Calculated properties

PBEsol on HSE06 geometries run on Si, Zn–Zn complex (ZnSi–ZnSi), charge +1, spin 1/2, about C2h symmetry, nucleus: Si with 4 Si at 2.35 to 2.36 Å, 3.79 Å from the atom with the most spin, mean of 4 alike (remark: probably depends on the cell's size; sensitive to the k-mesh) finished: net spin on the atom (in its Voronoi cell) = 0.016 electrons